DFT results

compound & functional & result \\
\hline
a Σ5(310) grain boundary in Cu with S in hole 1 & r2SCAN (CP2K, on a learned potential's structure) & specific grain boundary resistance 0.9072 fΩ m² \\
substitutional Sb on Si site 2 (2 Ge and 2 Si neighbors) in layer 4 of the a-Ti0.50(Si,Ge)0.50/Si0.5Ge0.5 interface (sample 13) & a tunnelling model on r2SCAN (VASP, relaxed) & log₁₀(ρ_c in Ω·cm²) -9.43 \\
Ru (10-11) grain boundary with interstitial C at site 1 and substitutional S at the loose site & r2SCAN (our DFT code, relaxing) & average segregation energy per defect -0.744 eV; GB energy -1.22 J/m^2; excess volume 1.77 Å; specific grain boundary resistance 1.070 fΩ m² \\
oxygen on Al(111) at -4.5% strain & HSE06 (our DFT code, free layers: 2, k points: 12, layers: 7) & E_ads(O) at 1/4 ML -4.21 eV; incremental adsorption energy of O from 1/4 to 1/2 ML coverage -4.39 eV; incremental adsorption energy of O from 1/2 to 1 ML coverage -4.59 eV; work function at 1/4 ML relative to the clean surface 0.11 eV \\
Σ19(116) grain boundary in Cu, second form, with C in hole 3 and C for its roomy atom and its tight atom taken out & PET-MAD (a learned potential, grain ang: 16, relaxed ang: 12) & average segregation energy per defect -1.09 eV; GB energy -0.0407 J/m^2; excess volume 0.628 Å \\
sample 23 of silicon contacted by amorphous Ti0.50Si0.50 with the Si atom at site 2 of plane 1 (adjacent to 3 Ti and 3 Si) replaced by Sn & HSE06+SOC & energy of segregation from the bulk -0.124 eV; electron barrier height shift 0.083 eV \\
a Σ5(310) grain boundary in Co, second form, with H in hole 1 and Si in hole 3 & PET-OMATPES (a learned potential) & average segregation energy per defect -0.603 eV; GB energy 0.782 J/m^2; excess volume 0.803 Å \\
O adsorbed on monolayer Ir on V/Ru(0001) under +2.5% strain & PET-MAD (a learned potential) & E_ads(O) at 1/4 ML -2.10 eV; incremental adsorption energy of O from 1/4 to 1/2 ML coverage -1.81 eV; incremental adsorption energy of O from 1/2 to 1 ML coverage -0.692 eV; perpendicular stretch frequency ν_⊥ of O adatoms at 1/4 ML 470 cm-1 \\
sample 10 of the contact of amorphous Ti0.50Si0.50 on silicon with Si replaced by Ga at plane 2, site 1 (4 Si neighbours) & a tunnelling model on r2SCAN (VASP, relaxed) & log₁₀(ρ_c in Ω·cm²) -8.99 \\
a Σ13(320) grain boundary in Mo with B in hole 1 and B in hole 3 & PET-MAD (a learned potential) & average segregation energy per defect -2.37 eV; GB energy -0.431 J/m^2; excess volume 0.394 Å \\
adsorbed oxygen on a single-layer Tc skin on Mo(110) & the mean of r2SCAN and BEEF-vdW & E_ads(O) at 1/4 ML -3.72 eV; incremental adsorption energy of O from 1/4 to 1/2 ML coverage -3.05 eV; incremental adsorption energy of O from 1/2 to 1 ML coverage -2.79 eV; work function at 1/4 ML relative to the clean surface 0.41 eV; perpendicular stretch frequency ν_⊥ of O adatoms at 1/4 ML 479 cm-1; energy to exchange the top two layers with adsorbed oxygen -0.070 eV per atom \\
sample 2 of silicon contacted by amorphous Pt0.50Si0.50 with the Si atom at site 1 of plane 1 (adjacent to 2 Pt and 2 Si) replaced by Sb & a tunnelling model on r2SCAN (VASP, relaxed) & log₁₀(ρ_c in Ω·cm²) -8.95 \\
S-on-Ge defect in atomic layer 1 (site 2, next to 2 Ge and 2 Si atoms) of the Si0.5Ge0.5/amorphous Ti0.50(Si,Ge)0.50 junction, sample 7 & a tunnelling model on r2SCAN (VASP, relaxed) & log₁₀(ρ_c in Ω·cm²) -9.36 \\
As for Si in the film (site 10, with 4 Ti and 4 Si as neighbours) at a contact of amorphous Ti0.50Si0.50 on Si, sample 6 & a tunnelling model on r2SCAN (VASP, relaxed) & log₁₀(ρ_c in Ω·cm²) -9.29 \\
a (20-21) grain boundary in Ru with O in hole 1 and O in hole 2 and O for its tight atom & PET-MAD (a learned potential) & average segregation energy per defect -1.60 eV; GB energy -2.38 J/m^2; excess volume 0.999 Å \\
O/Al(1 ML)/Pt/Re(0001) (ε = -2.5%) & PET-MAD (a learned potential) & E_ads(O) at 1/4 ML -5.30 eV; incremental adsorption energy of O from 1/4 to 1/2 ML coverage -5.75 eV; incremental adsorption energy of O from 1/2 to 1 ML coverage -6.20 eV; perpendicular stretch frequency ν_⊥ of O adatoms at 1/4 ML 479 cm-1 \\